Computed values

When SmNi4Sn (space group Cmmm) is calculated with r2SCAN (remark: 4f moments left out), the magnetization M is 0.00 μB per atom.
We ran r2SCAN on LiGdOSe (space group R-3m) and found that its magnetization M is 0.00 μB per atom.
We ran r2SCAN on Fe2AsP (space group P21/m) and found that its magnetization M is 0.00 μB per atom.
When NaBaSb (space group P4/nmm) is calculated with r2SCAN+rVV10, the magnetization M is 0.00 μB per atom.
We ran PBE on NbGeSb (space group I4/mmm) and found that its magnetization M is 0.00 μB per atom.
We ran r2SCAN on Na2HgS2 (space group Ibam) and found that its magnetization M is 0.00 μB per atom.
When ZrSeS (space group C2/m) is calculated with r2SCAN+rVV10, the magnetization M is 0.00 μB per atom.
We ran PBEsol on Co5Ni3Si4 (space group Pm) and found that its magnetization M is 0.00 μB per atom.